Task: estimate the r2SCAN+U with the gap of HSE06, with independent particles result for orthorhombic Ti2VO4 (Fdd2, No. 43).
Answer: extinction coefficient k of the film at 365 nm 0.86 and film RI at 365 nm 2.26

Q: What does DFT-r2SCAN give for tetragonal YFe4Al8 (I4/mmm, No. 139)?
A: The E_f is -0.38 eV/atom.

Q: What does DFT-HSE06 give for Y2Si3O3N4 melilite?
A: The computed Eg (direct) is 4.79 eV and the bandgap calculated with spin–orbit coupling (SOC) is 4.10 eV.

Task: estimate the r2SCAN+rVV10 result for the rhombohedral S(41-50) surface (R-3, No. 148).
Answer: γ_surf 0.19 J/m2

Task: estimate the HSE06+D3 result for cubic Sc3Ga5O12 (Ia-3d, No. 230).
Answer: cell volume per atom 10.4 Å3/atom

Task: estimate the DFT-r2SCAN result for tetragonal La2PtO4 (I4/mmm, No. 139).
Answer: cell volume per atom 15.0 Å3/atom

Task: estimate the DFT-HSE06 result for trigonal Tm2O2S (P-3m1, No. 164) (remark: 4f levels left out).
Answer: computed Eg (direct) 4.25 eV

Q: What does DFT-r2SCAN give for orthorhombic Cu2ZnSiSe4 (Pmn21, No. 31)?
A: The κph,a (300 K, r2SCAN BTE) is 4.98 W/(m·K), the phonon thermal conductivity along b at room temperature from r²SCAN Boltzmann transport calculations is 4.22 W/(m·K), the lattice thermal conductivity along [001] at room temperature obtained by solving the BTE with r2SCAN force constants is 5.42 W/(m·K), the phonon mean free path at 50% cumulative lattice thermal conductivity at room temperature (BTE, r2SCAN) is 163.8 nm, the Tr(κL)/3 of the isotopically pure material at room temperature (BTE, r2SCAN functional) is 4.92 W/(m·K) and the r2SCAN four-phonon scattering fraction for heat-carrying modes at room temperature is 12.8 %.

Task: estimate the AMSET without the carriers' screening of phonons (r2SCAN's bands fitted to HSE06's, with spin-orbit coupling) result for monoclinic Ag2ZnSiO4 (Pc, No. 7).
Answer: Fröhlich scattering fraction for holes in the impurity-free crystal at 600 K 84 %, thermoelectric power factor (PF) anisotropy ratio, best/worst axis, with hole doping optimized for the best axis (AMSET, T = 600 K) 3.9, maximum p-type power factor along the best axis at 600 K from AMSET 2.9 μW/(cm K²), AMSET-predicted p-type electrical conductivity at a carrier density of 10¹⁹ cm⁻³ and T = 600 K 0.00 S/cm and μh (p = 10¹⁹ cm⁻³, 600 K, AMSET) 0.0 cm2/V·s

Task: estimate the DFT-r2SCAN result for Zr2Mn3Ir (P63/mmc).
Answer: E_f -0.45 eV/atom

Q: What does DFT-r2SCAN give for WCoB (Pnma)?
A: The E_f is -0.37 eV/atom.

Q: What does isotropic Eliashberg theory in r2SCAN give for tetragonal Ba2Nb5O9 (P4/mmm, No. 123)?
A: The isotropic Eliashberg Tc (r2SCAN, SOC-corrected where applicable) is 0.0 K.

Task: estimate the DFT-r2SCAN result for the (110) surface of CaFe3O5 (Cmcm).
Answer: γ_surf 1.03 J/m2

Task: estimate the Boltzmann equation in PET-MAD, on a structure that the potential relaxed and DFT didn't, with Sr's mass set to 40.1 result for monoclinic SrCa5O6 (C2/m, No. 12) (temperature: 600, mass of: Sr, mass: 40.1).
Answer: four-phonon scattering fraction for heat-carrying phonons at 600 K (BTE, MLIP, one element's mass changed) 15.6 %, mean free path Λ50 at which the normalized cumulative κ_lat reaches 0.5 (BTE with an ML potential, one element's mass modified, T = 600 K) 9.6 nm, a-axis phonon thermal conductivity κph at T = 600 K (Boltzmann transport, machine-learned force field, one element's mass artificially changed) 6.04 W/(m·K), lattice thermal conductivity along the b axis at 600 K from the Boltzmann transport equation using a machine-learning potential with the atomic mass of one element changed 4.56 W/(m·K) and MLIP-based κph parallel to c at 600 K from the Peierls–Boltzmann equation, with one element assigned a different atomic mass 6.27 W/(m·K)

Task: estimate the strained cells' levels (r2SCAN, without spin-orbit coupling) result for trigonal Cd3Te2S (P3m1, No. 156).
Answer: deformation potential constant for holes 2.7 eV

Task: estimate the DFT-PBEsol result for Sc2WC2 (C2/m).
Answer: E_f -0.52 eV/atom